Calculated properties

CaMgSi₂O₆ in non-crystalline form, reaction Si-O + HF → Si-F + H-O of one molecule with one Si-O bond, at one 1.91 Å bond picked for a low product, with the attacked Si bonded to 5 O, and the leaving O to 2 Si and 1 Mg at angles of 93° and 138° to the bond, in the product; r2SCAN+rVV10 (remark: a learned potential made the glass; other bonds change too; the molecule splits at another bond first); atoms-in-molecules (AIM) charge on the Si undergoing attack: 3.26 e; QTAIM charge of the leaving O atom: -1.54 e; Bader charge of the molecule-derived F: -0.88 e; Bader charge of the transferred hydrogen: 0.65 e
Si₃₂C₁₆O₄₈H₃₂ supercell representing OSG (SiCOH) with one CH₂ bridge per three oxygen bridges, reaction Si-C + CH3OH → Si-OCH3 + H-C of one molecule with one Si-C bond, TS structure, single representative site, starting from Si-C length 1.86 Å, attacked Si coordination 2 O + 2 C, leaving C coordination 2 H + 2 Si, angles at C of 108, 110 and 118 deg to the bond; r2SCAN+rVV10 (remark: the glass is a bond-switching model); atoms-in-molecules (AIM) charge on the Si undergoing attack: 3.06 e; QTAIM charge of the leaving C atom: -1.22 e; Bader charge of the molecule-derived O: -1.29 e; Bader charge of the transferred hydrogen: 0.39 e
a-Si:H with C_H = 10 at.% (simulation cell: H₁₂Si₁₀₈), reaction Si-H + HCl → Si-Cl + H2 of one molecule with one Si-H bond, at one 1.5 Å bond picked for a low product, with the attacked Si bonded to 1 H and 3 Si, and the leaving H to 1 Si, with the molecule beside it, before it reacts; r2SCAN+rVV10 (remark: a learned potential made the glass); atoms-in-molecules (AIM) charge on the Si undergoing attack: 0.73 e; QTAIM charge of the leaving H atom: -0.62 e; Bader charge of the molecule-derived Cl: -0.34 e; Bader charge of the transferred hydrogen: 0.28 e
amorphous SiOCN with 11 at.% H (Si₄₀O₄₀N₁₈C₁₀H₁₄ model), reaction Si-C + CH3OH → Si-OCH3 + H-C of one molecule with one Si-C bond, at one 1.88 Å bond picked as typical, with the attacked Si bonded to 2 O, 1 N and 1 C, and the leaving C to 2 H and 2 Si at angles of 106°, 106° and 129° to the bond, with the molecule beside it, before it reacts; r2SCAN+rVV10 (remark: the glass is a bond-switching model); atoms-in-molecules (AIM) charge on the Si undergoing attack: 3.10 e; QTAIM charge of the leaving C atom: -1.50 e; Bader charge of the molecule-derived O: -1.18 e; Bader charge of the transferred hydrogen: 0.62 e
amorphous La2Si2O7, reaction Si-O + HF → Si-F + H-O of one molecule with one Si-O bond, at one 1.63 Å bond picked for a low transition state, with the attacked Si bonded to 4 O, and the leaving O to 1 Si and 2 La at angles of 94° and 133° to the bond, before the molecule comes; r2SCAN+rVV10 (remark: a learned potential made the glass); atoms-in-molecules (AIM) charge on the Si undergoing attack: 3.22 e; QTAIM charge of the leaving O atom: -1.54 e
amorphous Si₅₂N₅₆H₁₆ (a model of Si-rich SiN:H at 13 at.% H concentration), reaction Si-Si + H2 → Si-H + H-Si of one molecule with one Si-Si bond, at one 2.6 Å bond picked for a low transition state, with the attacked Si bonded to 2 N and 2 Si, and the leaving Si to 1 N and 3 Si at angles of 109°, 112° and 126° to the bond, in the product; r2SCAN+rVV10 (remark: the glass is a bond-switching model); atoms-in-molecules (AIM) charge on the Si undergoing attack: 2.26 e; QTAIM charge of the leaving Si atom: 1.66 e; Bader charge on the attacking H atom of the molecule: -0.66 e; Bader charge of the transferred hydrogen: -0.67 e